Cu$_4$Na$_3$KS$_4$ (C2/m, no. 12) was studied in HSE06, where its energy of mixing from KCuS and NaCuS in the P63/mmc structure equals 11.20 meV/atom.